Pb₂Cd₂SSe₃ (Pm) was studied in r²SCAN, where its calculated bandgap energy equals 0.76 eV.
NiAs-type TiSe (under biaxial strain of +2% in the (112̄0) plane, other dimensions fixed) was studied in r²SCAN, where its calculated bandgap energy equals 0.00 eV.
Within HSE06, BaPtSnGe₂ (Fmm2) is found to have a calculated bandgap energy of 0.00 eV.
Within HSE06, zinc-blende CdSe ((111) biaxial strain, ε = +3%) is found to have a calculated bandgap energy of 1.28 eV. In the lab, unstrained CdSe (zincblende, F-43m) shows a band gap of 1.7 eV (300 K).